{"formula": "tetragonal CoNiAlIn", "sg": "I4/mmm", "xc": "RPBE", "remark": "doubtful: it includes the strain energy of another functional's geometry", "energy of mixing ΔE_mix (reference states: CoNiIn2 and CoNiAl2, both in space group P4/mmm) [meV atom⁻¹]": 84.35}